| formula | symmetry | method | shear modulus [GPa] | Young's modulus [GPa] |
|---|---|---|---|---|
| InAsSe | Pbam | r2SCAN+rVV10 | 14 | 35 |
| AgSe2 | Pa-3 | r2SCAN | 18 | 50 |
| antipovite (Cu5O2(PO4)2) | - | r2SCAN+U | 41 | 105 |
| Cd5SeS4 | R3m | r2SCAN+rVV10 | 16 | 43 |